DFT results

[LDA] tetragonal (P42/nmc) ZrO2 with Er on 6.25% of the cation sites and compensating vacancies on 1.56% of the O sites, clamped to the polar phase's (001) plane at +2% biaxial strain, in its own lowest orientation, one quasi-random Zr30Er2O63 cell (remark: not checked against measurements; the tetragonal cell is distorted, and is tetragonal only on average): shortest edge of the pseudocubic cell = 5.038 Å, middle edge of the pseudocubic cell = 5.131 Å, longest edge of the pseudocubic cell = 5.324 Å
[r2SCAN+rVV10] vacancy-compensated Pbcn-HfO2 containing 6.25 at.% La and 6.25 at.% Al on a cation basis with 3.12% of its O sites empty, zero stress, one Hf28La2Al2O62 special quasirandom structure (SQS) (remark: not checked against measurements): shortest edge of the pseudocubic cell = 4.944 Å, middle edge of the pseudocubic cell = 5.202 Å, longest edge of the pseudocubic cell = 5.631 Å
[GGA-PBEsol] tetragonal (P42/nmc) ZrO2 with Y on 6.25% of the cation sites and Ta on 6.25% of the cation sites, clamped to the polar phase's (001) plane at -2% biaxial strain, in its own lowest orientation, one quasi-random Zr28Y2Ta2O64 cell (remark: not checked against measurements): shortest edge of the pseudocubic cell = 4.957 Å, middle edge of the pseudocubic cell = 5.155 Å, longest edge of the pseudocubic cell = 5.187 Å
[r²SCAN] P42/nmc tetragonal HfO2, Y on 6.25% of cation sites, compensating O vacancies on 1.56% of O sites, in-plane lattice fixed to the polar phase's (111) plane at -3% biaxial strain, most stable orientation of this phase, one Hf30Y2O63 special quasirandom structure (remark: not checked against measurements; the tetragonal cell is distorted, and is tetragonal only on average): shortest edge of the pseudocubic cell = 5.125 Å, middle edge of the pseudocubic cell = 5.143 Å, longest edge of the pseudocubic cell = 5.277 Å
[r²SCAN] t-phase HfO2 (space group P42/nmc) with 6.25 cation% Ce, in-plane lattice fixed to the polar phase's (001) plane at -2% biaxial strain, most stable orientation of this phase, one Hf30Ce2O64 special quasirandom structure (remark: not checked against measurements): shortest edge of the pseudocubic cell = 4.957 Å, middle edge of the pseudocubic cell = 5.163 Å, longest edge of the pseudocubic cell = 5.241 Å
[r²SCAN] polar Pca2₁ phase of ZrO2 with 6.25 cat.% Gd and compensating vacancies on 1.56% of O sites, in-plane lattice fixed to the polar phase's (111) plane at -2% biaxial strain, most stable orientation of this phase, one Zr30Gd2O63 special quasirandom structure (remark: not checked against measurements; the best-oriented polar phase is strongly distorted): shortest edge of the pseudocubic cell = 5.098 Å, middle edge of the pseudocubic cell = 5.146 Å, longest edge of the pseudocubic cell = 5.209 Å
[LDA] Hf0.5Zr0.5O2:Si (Pca2₁, Si on 6.25% of cation sites), in-plane lattice fixed to the polar phase's (111) plane at 0% biaxial strain, most stable orientation of this phase, one Hf15Zr15Si2O64 special quasirandom structure (remark: not checked against measurements): shortest edge of the pseudocubic cell = 4.981 Å, middle edge of the pseudocubic cell = 4.987 Å, longest edge of the pseudocubic cell = 5.216 Å
[LDA] tetragonal (P42/nmc) Hf0.5Zr0.5O2 with Lu on 6.25% of the cation sites and compensating vacancies on 1.56% of the O sites, clamped to the polar phase's (111) plane at +2% biaxial strain, in its own lowest orientation, one quasi-random Hf15Zr15Lu2O63 cell (remark: not checked against measurements; the tetragonal cell is distorted, and is tetragonal only on average): shortest edge of the pseudocubic cell = 5.070 Å, middle edge of the pseudocubic cell = 5.074 Å, longest edge of the pseudocubic cell = 5.143 Å
[r²SCAN] lanthanum and tantalum co-doped ZrO2, monoclinic P21/c polymorph, 6.25% and 6.25% of cation sites respectively, in-plane lattice fixed to the polar phase's (001) plane at +2% biaxial strain, most stable orientation of this phase, one Zr28La2Ta2O64 special quasirandom structure (remark: not checked against measurements): shortest edge of the pseudocubic cell = 5.192 Å, middle edge of the pseudocubic cell = 5.210 Å, longest edge of the pseudocubic cell = 5.415 Å
[r²SCAN] Zn:Hf0.5Zr0.5O2 in the non-polar Pbcn phase, with Zn on 3.12% of cation sites and compensating V_O on 1.56% of O sites, zero stress, one Zr16Hf15ZnO63 special quasirandom structure (SQS) (remark: not checked against measurements): shortest edge of the pseudocubic cell = 4.952 Å, middle edge of the pseudocubic cell = 5.227 Å, longest edge of the pseudocubic cell = 5.716 Å
[r²SCAN] polar orthorhombic (Pca21) ZrO2 with Si on 6.25% of the cation sites, clamped to the polar phase's (001) plane at -3% biaxial strain, in its own lowest orientation, one quasi-random Zr30Si2O64 cell (remark: not checked against measurements): shortest edge of the pseudocubic cell = 4.908 Å, middle edge of the pseudocubic cell = 5.168 Å, longest edge of the pseudocubic cell = 5.372 Å
[r2SCAN+rVV10] (Lu, Ta):HfO2, antipolar orthorhombic Pbca, Lu/(all cations) = 12.5%, Ta/(all cations) = 12.5%, zero stress, one Hf24Lu4Ta4O64 special quasirandom structure (SQS) (remark: not checked against measurements): shortest edge of the pseudocubic cell = 4.997 Å, middle edge of the pseudocubic cell = 5.058 Å, longest edge of the pseudocubic cell = 5.220 Å